Simulation summary

BiSbTe3 (P2/m), interstitial Cr, an ordered alloy by r²SCAN+rVV10 → nearest-neighbour distance dNN of Cr (neighbour: Te), charge +2 2.85 angstrom, nearest-neighbour distance dNN of Cr (neighbour: Te), charge +1 2.88 angstrom